{"formula": "AlC4N2H4Br3", "sg": "No. 15", "xc": "HSE06", "ε∞": 3.05, "refractive index (RI)": 1.75, "optical birefringence": 0.100, "reflectivity below the band gap": 0.074, "electronic polarizability volume [Å³ per formula unit]": 20.4}
{"formula": "CsH2AsO4", "sg": "Fdd2", "xc": "r²SCAN", "ε∞": 2.41, "ionic dielectric constant": 3.67, "refractive index (RI)": 1.55, "optical birefringence": 0.031, "reflectivity below the band gap": 0.047, "electronic polarizability volume [Å³ per formula unit]": 9.79, "expt.": "CsH2AsO4 (I-42d): refractive index = 1.546 (at 632.8 nm, along c)"}
{"formula": "Sn2Nb2O7", "sg": "No. 12", "xc": "HSE06", "ε∞": 5.39, "refractive index (RI)": 2.32, "optical birefringence": 0.100, "reflectivity below the band gap": 0.158, "electronic polarizability volume [Å³ per formula unit]": 22.3}
{"formula": "Y2MnSe4", "sg": "No. 227", "xc": "HSE06", "ε∞": 5.90, "refractive index (RI)": 2.43, "optical birefringence": 0.000, "reflectivity below the band gap": 0.174, "electronic polarizability volume [Å³ per formula unit]": 28.4}
{"formula": "In7AlAs8", "sg": "F-43m", "xc": "r²SCAN and r²SCAN+rVV10", "ε∞": 12.0, "ionic dielectric constant": 2.74, "refractive index (RI)": 3.46, "optical birefringence": 0.000, "reflectivity below the band gap": 0.304, "electronic polarizability volume [Å³ per formula unit]": 82.1}
{"formula": "AgBiP2Se6", "sg": "No. 148", "xc": "r²SCAN and r²SCAN+rVV10", "ε∞": 9.01, "ionic dielectric constant": 10.1, "refractive index (RI)": 3.00, "optical birefringence": 0.703, "reflectivity below the band gap": 0.250, "electronic polarizability volume [Å³ per formula unit]": 44.6}
{"formula": "RbY2CuS4", "sg": "No. 63", "xc": "r²SCAN", "ε∞": 5.74, "ionic dielectric constant": 7.55, "refractive index (RI)": 2.40, "optical birefringence": 0.224, "reflectivity below the band gap": 0.169, "electronic polarizability volume [Å³ per formula unit]": 27.4}
{"formula": "Y3BiO6", "sg": "No. 148", "xc": "r²SCAN", "ε∞": 4.35, "ionic dielectric constant": 21.7, "refractive index (RI)": 2.09, "optical birefringence": 0.020, "reflectivity below the band gap": 0.124, "electronic polarizability volume [Å³ per formula unit]": 19.6}
{"formula": "CaAu2F8", "sg": "No. 97", "xc": "r²SCAN", "ε∞": 2.55, "ionic dielectric constant": 2.11, "refractive index (RI)": 1.60, "optical birefringence": 0.055, "reflectivity below the band gap": 0.053, "electronic polarizability volume [Å³ per formula unit]": 13.5}
{"formula": "weissbergite (TlSbS2)", "sg": "No. 2", "xc": "HSE06", "ε∞": 8.74, "refractive index (RI)": 2.96, "optical birefringence": 0.562, "reflectivity below the band gap": 0.244, "electronic polarizability volume [Å³ per formula unit]": 18.4, "expt.": "electronic permittivity = 10.732 (300 K, refractive index dispersion)"}
{"formula": "Al(TeO3)F", "sg": "P21/c", "xc": "r²SCAN", "ε∞": 3.55, "ionic dielectric constant": 6.19, "refractive index (RI)": 1.88, "optical birefringence": 0.130, "reflectivity below the band gap": 0.094, "electronic polarizability volume [Å³ per formula unit]": 8.00}
{"formula": "Ca5Bi3F", "sg": "No. 140", "xc": "r²SCAN and r²SCAN+rVV10", "ε∞": 11.2, "ionic dielectric constant": 12.4, "refractive index (RI)": 3.34, "optical birefringence": 0.291, "reflectivity below the band gap": 0.291, "electronic polarizability volume [Å³ per formula unit]": 47.5}
{"formula": "Cs2B12Br12", "sg": "No. 148", "xc": "HSE06", "ε∞": 3.13, "refractive index (RI)": 1.77, "optical birefringence": 0.024, "reflectivity below the band gap": 0.077, "electronic polarizability volume [Å³ per formula unit]": 61.3}
{"formula": "Co(IO3)2", "sg": "P21", "xc": "HSE06", "ε∞": 3.82, "refractive index (RI)": 1.96, "optical birefringence": 0.188, "reflectivity below the band gap": 0.104, "electronic polarizability volume [Å³ per formula unit]": 15.3}
{"formula": "Cs2KVF6", "sg": "No. 166", "xc": "r²SCAN+U and HSE06", "ε∞": 2.23, "ionic dielectric constant": 4.58, "refractive index (RI)": 1.49, "optical birefringence": 0.003, "reflectivity below the band gap": 0.039, "electronic polarizability volume [Å³ per formula unit]": 12.8}
{"formula": "LaPS4", "sg": "No. 142", "xc": "r²SCAN and r²SCAN+rVV10", "ε∞": 5.23, "ionic dielectric constant": 4.30, "refractive index (RI)": 2.29, "optical birefringence": 0.083, "reflectivity below the band gap": 0.153, "electronic polarizability volume [Å³ per formula unit]": 20.6}
{"formula": "C12H10CdN2O4", "sg": "No. 98", "xc": "HSE06", "ε∞": 2.78, "refractive index (RI)": 1.67, "optical birefringence": 0.239, "reflectivity below the band gap": 0.063, "electronic polarizability volume [Å³ per formula unit]": 26.4}
{"formula": "Li16Nb2ON8", "sg": "R-3", "xc": "r²SCAN", "ε∞": 4.44, "ionic dielectric constant": 5.38, "refractive index (RI)": 2.11, "optical birefringence": 0.017, "reflectivity below the band gap": 0.127, "electronic polarizability volume [Å³ per formula unit]": 32.9}
{"formula": "MgAu2F8", "sg": "No. 14", "xc": "r²SCAN", "ε∞": 2.58, "ionic dielectric constant": 1.68, "refractive index (RI)": 1.61, "optical birefringence": 0.182, "reflectivity below the band gap": 0.054, "electronic polarizability volume [Å³ per formula unit]": 12.6}
{"formula": "YAg2SbS4", "sg": "No. 10", "xc": "HSE06", "ε∞": 10.5, "refractive index (RI)": 3.24, "optical birefringence": 0.437, "reflectivity below the band gap": 0.279, "electronic polarizability volume [Å³ per formula unit]": 31.0}
{"formula": "CsCuF4", "sg": "No. 140", "xc": "HSE06", "ε∞": 2.23, "refractive index (RI)": 1.49, "optical birefringence": 0.097, "reflectivity below the band gap": 0.039, "electronic polarizability volume [Å³ per formula unit]": 8.18}
{"formula": "NiNb2O6", "sg": "P42/mnm", "xc": "HSE06", "ε∞": 5.49, "refractive index (RI)": 2.34, "optical birefringence": 0.109, "reflectivity below the band gap": 0.161, "electronic polarizability volume [Å³ per formula unit]": 14.6}
{"formula": "Sr2CoWO6", "sg": "No. 2", "xc": "HSE06", "ε∞": 4.37, "refractive index (RI)": 2.09, "optical birefringence": 0.009, "reflectivity below the band gap": 0.124, "electronic polarizability volume [Å³ per formula unit]": 15.8}
{"formula": "tetragonal SrWO4", "xc": "HSE06", "ε∞": 3.23, "refractive index (RI)": 1.80, "optical birefringence": 0.008, "reflectivity below the band gap": 0.081, "electronic polarizability volume [Å³ per formula unit]": 8.96, "expt.": "refractive index = 1.8719 (at 589 nm, along c)"}